Computed values

ordered Sc0.5In0.5N in R-3m, -1% biaxial strain in the (0001) plane by DFT (PBE) → strain component in the direction normal to (0001) 0.527 %
SrSnHfZrO6 in R3m, -1% biaxial strain in the (0001) plane by DFT (PBE) → strain component in the direction normal to (0001) 0.888 %